Computed values

At the rev-vdW-DF2//r2SCAN+rVV10 level, the reaction [C2H5S]* + HfCl4 → Cl* + [C2H5S]HfCl3* at a full inhibitor layer of ethanethiol (bound by EtSH → C2H5S* + ½ H2; 6.1 per nm²), less one molecule per cell, on bare W(110) (1.48 nm² cell) (remark: not checked against measurements) shows an E(adsorbed products) − E(separated reactants) of -1.08 eV.